Calculated properties

amorphous InGaZnO4 of low density (5.53 g/cm³), In atom (bonded to 5 O; to 6 O without the defect; 2.47 Å from the defect) at an O vacancy (charge 0; the missing O was bonded to 2 In and 1 Ga; nearest metals In at 1.5 Å, Ga at 1.7 Å, In at 2.5 Å, Zn at 3.2 Å and In at 3.5 Å) by r2SCAN (remark: not checked against measurements; a learned potential made the glass; with the core hole its sign may differ) → initial-state In 1s binding-energy shift (relative to its element's mean in the defect-free film) 0.32 eV, initial-state In 1s binding-energy shift (relative to the same atom without the defect) 0.30 eV